Simulation summary

the reaction HCOOH* → CHOH* + O* on Mo(110) precovered with 3.6 PF3 per nm², 1.12 nm² cell by r2SCAN+rVV10//rev-vdW-DF2 (remark: not checked against measurements) → ΔE of reaction with adsorbates at infinite separation -1.13 eV
fivefold-coordinated site on GaF$_3$(01-12), ligand transfer F* + BCl3 → Cl* + BFCl2, which hands Cl to a top Ga atom (originally bonded to 5 F; already with 1 Cl in place of as many F), 2.01 nm² cell by HSE06-D3(BJ)//r2SCAN+rVV10 (remark: not checked against measurements; other bonds change too) → reaction energy from the separated reactants to the adsorbed products, before desorption -1.03 eV
decomposition of chemisorbed or physisorbed CO$_2$ to surface-bound CO and O on Si/Ti-terminated Ti$_5$Si$_3$(0001) by r2SCAN+rVV10//rev-vdW-DF2 (remark: not checked against measurements; run without spin, with rev-vdW-DF2's change with spin added; the program warned about an electronic state; an adsorbed atom has sunk below the surface) → ΔE of reaction with adsorbates at infinite separation -3.12 eV
the reaction CH2CCHCCH* → CHCCHCCH* + H* on Ir(100) by RPBE//rev-vdW-DF2 (remark: not checked against measurements) → ΔE of reaction with adsorbates at infinite separation 0.02 eV
the reaction cyclo[CH(SiH)CHCHCHCH]* → cyclo[CH(Si)CHCHCHCH]* + H* on Si-terminated HfSi(210) (axes b < c < a) by optB88-vdW//rev-vdW-DF2 (remark: not checked against measurements) → ΔE of reaction with adsorbates at infinite separation 0.43 eV
surface reaction AlCl2* + CuI* → AlCl2I* + Cu* on an Al/Cu-terminated θ-CuAl2(101) slab by rev-vdW-DF2 (remark: this method puts whole depositions too far uphill) → ΔE of reaction with adsorbates at infinite separation 0.03 eV
a-SiCN:H with 21 at.% H (modeled as Si$_{46}$N$_{32}$C$_{26}$H$_{28}$), reaction Si-H + HCl → Si-Cl + H2 of one molecule with one Si-H bond, at one 1.5 Å bond picked as typical, with the attacked Si bonded to H at 1.50, C at 1.78, C at 1.82 and C at 1.97 Å, and the leaving H to 1 Si by PBE0-D3(BJ) on r2SCAN+rVV10 geometries (remark: the same calculation in r2SCAN+rVV10 missed its lab check on reaction energies; the glass is a bond-switching model; this glass's gap and easiest reactions may be those of defects) → reaction energy ΔE (from the isolated molecule and bare glass, byproduct released as gas, negative if favorable) -1.02 eV
the reaction HfCp2Cl2* → Hf(cyclo[CCHCHCHCH])CpCl2* + H* on Hf/N-terminated HfN(100) by rev-vdW-DF2 (remark: this method puts whole depositions too far uphill) → ΔE of reaction with adsorbates at infinite separation -1.71 eV
hydroxylated α-cristobalite SiO$_2$(101) (4.9 OH/nm², single silanols), etch step (*NH)2(*O)SiF + HF(g) + NH3(g) → (*NH)2SiF2 + *OH + NH3(g) (HF breaking the Si-O back bond, with NH3 as the proton's relay; NH in place of two of the site's O neighbours), 1.63 nm² cell by RPBE//r2SCAN+rVV10 (remark: not checked against measurements) → energy of the separated products relative to the separated reactants 0.21 eV, overall reaction energy at the best site identified (reactants and products both separated) 0.09 eV
clean β-Si$_3$N$_4$(0001), reaction SiCl3* → SiCl2* + Cl* (further dissociation; following Si2Cl6 → SiCl3* + SiCl3*; the grafted Si is bonded to one N of the surface; SiCl3 = trichlorosilyl), 1.50 nm² cell by RPBE//r2SCAN+rVV10 (remark: not checked against measurements; the starting surface has a lower form) → reaction energy to the product, at the best site found -0.73 eV
CHOH* → CH* + OH* on the Sc/Si-terminated ScSi(010) surface (lattice parameters c < a < b) by r2SCAN+rVV10//rev-vdW-DF2 (remark: not checked against measurements) → ΔE of reaction with adsorbates at infinite separation -2.28 eV
the reaction CHCHCCHCHCHC* → CCHCHCHC* + C2H2* on Rh(100) by optB88-vdW//rev-vdW-DF2 (remark: not checked against measurements) → ΔE of reaction with adsorbates at infinite separation -0.13 eV